According to DFT (r2SCAN), RhSrAsF (P4/nmm) has a formation energy per atom of -2.18 eV atom⁻¹.

At the r2SCAN+U level, CrPb₂F₆ (P1̄) shows a formation energy per atom of -2.61 eV atom⁻¹.

At the r2SCAN+rVV10 level, VCs₂Te₃ (Cmcm) shows a formation energy per atom of -0.94 eV atom⁻¹.

According to r2SCAN+rVV10, GaCuI₂Br₂ (C2) has a formation energy per atom of -0.60 eV atom⁻¹.

According to DFT (r2SCAN), AuIr₂Mg₄ (I4/mmm) has a formation energy per atom of -0.39 eV atom⁻¹.

At the DFT (r2SCAN) level, Sr2NiRh3Sb4 (P-4m2) shows a formation energy per atom of -0.71 eV atom⁻¹.

According to r2SCAN+rVV10, S (sulfur) (Fddd) has a formation energy per atom of 0.09 eV atom⁻¹. Experiment gives S (monoclinic, P21/c) a formation enthalpy of 0.3 kJ/mol (relative to orthorhombic S).

At the DFT (r2SCAN) level, ScSr₂TlO₅ (Ima2) shows a formation energy per atom of -2.67 eV atom⁻¹.

At the DFT (r2SCAN) level, FrClO₄ (Pnma) shows a formation energy per atom of -0.72 eV atom⁻¹.

According to DFT (r2SCAN), Al₂NiSc₆ (P6̄2m) has a formation energy per atom of -0.35 eV atom⁻¹.

At the r2SCAN+rVV10 level, C₁₈H₁₆N₁₄O₂Zn (P1̄) shows a formation energy per atom of -0.06 eV atom⁻¹.

At the r2SCAN+rVV10 level, Ag₂TeSeS₂ (Cmc2₁) shows a formation energy per atom of -0.02 eV atom⁻¹.

According to DFT (r2SCAN), PaRb₄O₅ (I4) has a formation energy per atom of -2.24 eV atom⁻¹.

At the DFT (r2SCAN) level, Pt₁₂Co₅Fe (Cmmm) shows a formation energy per atom of -0.19 eV atom⁻¹.

According to DFT (r2SCAN), Mn₃Ti₃GeSi₂ (P6̄2m) has a formation energy per atom of -0.62 eV atom⁻¹.

According to r2SCAN+rVV10, TlNa₅Se₄ (P2₁/m) has a formation energy per atom of -1.05 eV atom⁻¹.

According to DFT (r2SCAN), ZnCo₃Zr₄ (Pmm2) has a formation energy per atom of -0.23 eV atom⁻¹.

According to r2SCAN+U, CdCuTl₂F₆ (I4/mmm) has a formation energy per atom of -2.10 eV atom⁻¹.

According to r2SCAN+rVV10, Sr(SH)I (P63mc) has a formation energy per atom of -1.42 eV atom⁻¹.

According to r2SCAN+rVV10, Y₃SbSe₂ (P3̄m1) has a formation energy per atom of -1.83 eV atom⁻¹.

At the DFT (r2SCAN) level, Al₃Cu₂ (R3̄m) shows a formation energy per atom of -0.10 eV atom⁻¹.

At the r2SCAN+rVV10 level, Rb4CaCd3Br12 (Im-3m) shows a formation energy per atom of -1.60 eV atom⁻¹.

At the r2SCAN+U level, Co₅V₂O₁₂H₄ (C2/m) shows a formation energy per atom of -1.62 eV atom⁻¹.

At the r2SCAN+U+rVV10 level, MnFr₄Sb₂Cl₁₂ (R3̄m) shows a formation energy per atom of -1.71 eV atom⁻¹.

At the DFT (r2SCAN) level, Mg3Pt2AuGa3 (P-62m) shows a formation energy per atom of -0.63 eV atom⁻¹.

At the DFT (r2SCAN) level, Sn₄Au₃RhLa₂ (P4̄m2) shows a formation energy per atom of -0.67 eV atom⁻¹.

According to r2SCAN+U, TlWP₂O₈ (P1̄) has a formation energy per atom of -2.21 eV atom⁻¹.

At the DFT (r2SCAN) level, Mg4ZnIn3 (P4/mmm) shows a formation energy per atom of -0.11 eV atom⁻¹.

At the DFT (r2SCAN) level, AlMnLiH₆ (P2₁/c) shows a formation energy per atom of -0.15 eV atom⁻¹.

At the DFT (r2SCAN) level, Zn₂CuMg₃Y₃ (P6̄2m) shows a formation energy per atom of -0.28 eV atom⁻¹.

According to DFT (r2SCAN), Mg3Rh7P4 (C2/m) has a formation energy per atom of -0.78 eV atom⁻¹.

According to r2SCAN+rVV10, NiCa₃Sr (Pmn2₁) has a formation energy per atom of 0.02 eV atom⁻¹.